Calculated properties

* substrate-free Hf₀.₅Zr₀.₅O₂ film 5 cation layers thick, cut parallel to the (101) plane of the tetragonal P42/nmc crystal, orientation given in the axes of a 3.6 × 3.6 × 5.2 Å cell, Hf planes alternating with Zr planes, 1 HCl per surface, in-plane cell area 45 Å²: r²SCAN+rVV10 (remark: not checked against measurements; the bare film is only metastable) energy change from the bare film (per HCl taken up, negative if favorable) -2.151 eV